Calculated properties

lone In adatom at a square-microfaceted A step on Rh(111) by transition-state theory on PBEsol (remark: the same calculation in r2SCAN+rVV10 missed its lab check on barriers; the prefactor is assumed, and may be tenfold off) → interlayer mass-transport rate per path, exchange mechanism, downward, at 25 °C 0.0025 s⁻¹, interlayer mass-transport rate per path, exchange mechanism, downward, at 100 °C 2.2 s⁻¹, interlayer mass-transport rate per path, exchange mechanism, downward, at 250 °C 5200 s⁻¹, interlayer mass-transport rate per path, exchange mechanism, downward, at 400 °C 380000 s⁻¹
isolated Sb adatom at the B-type step (triangular microfacet) on Pt(111) by transition-state theory on PBEsol (remark: the same calculation in r2SCAN+rVV10 missed its lab check on barriers; the prefactor is assumed, and may be tenfold off) → interlayer mass-transport rate per path, exchange mechanism, downward, at 25 °C 4.4 s⁻¹, interlayer mass-transport rate per path, exchange mechanism, downward, at 100 °C 1000 s⁻¹, interlayer mass-transport rate per path, exchange mechanism, downward, at 250 °C 490000 s⁻¹, interlayer mass-transport rate per path, exchange mechanism, downward, at 400 °C 1.5e+07 s⁻¹
a single Nb adatom at an A step (with a square microfacet) of Al(111) by transition-state theory on RPBE with r2SCAN+rVV10's prefactor (remark: the same calculation in r2SCAN+rVV10 missed its lab check on barriers; the adatom is metastable, as it's lower once it enters or rearranges the surface; functionals disagree on its spin; the prefactor is assumed, and may be tenfold off; only a scale, as the barrier is under 3 kT) → interlayer mass-transport rate per path, exchange mechanism, downward, at 25 °C 3.9e+11 s⁻¹, interlayer mass-transport rate per path, exchange mechanism, downward, at 100 °C 5.6e+11 s⁻¹, interlayer mass-transport rate per path, exchange mechanism, downward, at 250 °C 8.5e+11 s⁻¹, interlayer mass-transport rate per path, exchange mechanism, downward, at 400 °C 1.1e+12 s⁻¹
single Ag adatom at a close-packed step of fcc Co(100) by transition-state theory on RPBE (remark: the same calculation in r2SCAN+rVV10 missed its lab check on barriers; the prefactor is assumed, and may be tenfold off) → interlayer mass-transport rate per path, exchange mechanism, downward, at 25 °C 1e-05 s⁻¹, interlayer mass-transport rate per path, exchange mechanism, downward, at 100 °C 0.030 s⁻¹, interlayer mass-transport rate per path, exchange mechanism, downward, at 250 °C 260 s⁻¹, interlayer mass-transport rate per path, exchange mechanism, downward, at 400 °C 40000 s⁻¹
lone Sb adatom at a square-microfaceted A step on Hf(0001) by transition-state theory on r2SCAN+rVV10 with PBEsol's prefactor (remark: this method missed its lab check on barriers; the program warned about an electronic state; the slab's magnetism may be an artefact; the prefactor is assumed, and may be tenfold off) → interlayer mass-transport rate per path, exchange mechanism, downward, at 25 °C 130000 s⁻¹, interlayer mass-transport rate per path, exchange mechanism, downward, at 100 °C 3.4e+06 s⁻¹, interlayer mass-transport rate per path, exchange mechanism, downward, at 250 °C 1.4e+08 s⁻¹, interlayer mass-transport rate per path, exchange mechanism, downward, at 400 °C 1e+09 s⁻¹